DFT results

r2SCANh predicts that O4VZr (space group No. 13) has a computed band gap of 2.14 eV.

r2SCAN gives the (101) surface of C2MoY (space group No. 62) an adsorption energy of O by r2SCAN of -2.23 eV, an adsorption energy of N by r2SCAN of -1.03 eV and an adsorption energy of N less that of O by r2SCAN of 1.203 eV.

r2SCAN, against HSE06's band edges gives a strontium dopant on a lanthanum site in Ag5F8La (space group No. 119) a defect's acceptor level, above the valence-band top of 0.16 eV and a defect's deepest level, from the nearer band edge of 0.16 eV.

r2SCAN gives BLaN2 (space group No. 2) a density of 5.78 g/cm³, an energy above competing phases of -12 meV/atom and a cohesive energy of 6.49 eV/atom.

r2SCAN gives ordered Hf0.5Zr13.5Te13 (space group No. 38) a net magnetic moment of 0.00 μB per atom.

RPBE gives the (01-15) surface of VCo2Ga4 (space group R-3m) an adsorption energy of C by RPBE of 2.59 eV.

r2SCAN predicts that Cu2ScTe3 (space group No. 12) has a formation energy of -0.64 eV per atom.

DD-RSH-CAM, as a correction to r2SCAN gives the (010) surface of Mg2S3Zn (space group No. 9) an electron affinity by DD-RSH-CAM of 2.68 eV and an ionisation energy by DD-RSH-CAM at the most stable face of 7.70 eV.